formula & case & theory & remark & result \\
\hline
cleavage of the Si–O bond by HF in water for the SiH$_{2}$(GeH$_{3}$)-OH cluster model of SiGe & 3 further explicit waters, etchant at 1 mol/L, associative path & ωB97M-V/SMD//B3LYP-D4 & this method missed its lab check; no saddle was found, so a constrained structure stands in for it & electronic energy of the third transition state relative to the separated reactants (Si-O breaks) -34.0 kJ/mol \\
the aqueous oxidation of the Ga-P bond of Ga(OH)2(H2O)-PH2 (a cluster model of GaP) by H2O2 & 4 further explicit waters, etchant at 1 mol/L, multistep oxidation & ωB97M-V/SMD//B3LYP-D4 & this method missed its lab check; probably too high, as this functional overestimates saddles with a long O-O bond; includes the metal's uptake of water; the metal may hold too few waters & electronic energy of the third transition state relative to the separated reactants (P-O forms, Ga-P breaks, O-O breaks and H transfer) 54.9 kJ/mol \\
reaction of H$_{3}$O⁺(aq) with the SiO$_{2}$ model cluster Si(OH)$_{3}$-OSi(OH)$_{2}$F that hydrolyzes the Si–O bond & 3 further explicit waters, etchant at 1 mol/L, associative path & ωB97M-V/SMD//B3LYP-D4 & this method missed its lab check; a structure keeps a stray imaginary mode; probably too high, as the hydronium must stay beside the bond & electronic energy of the third transition state relative to the separated reactants (Si-O breaks and H transfer) 18.9 kJ/mol \\
the aqueous cleavage of the W-O bond of WO2(OH)-OWO2OH (a cluster model of WO3) by HF2⁻ & 2 further explicit waters, etchant at 1 mol/L, a path on which the metal first binds the new group & ωB97M-V/SMD//B3LYP-D4 & this method missed its lab check; no saddle was found, so a constrained structure stands in for it; includes the metal's uptake of water; the metal may hold too few waters; forms with a further bridge, which can be much lower, were left out & electronic energy of the third transition state relative to the separated reactants (W-O breaks) -132.6 kJ/mol \\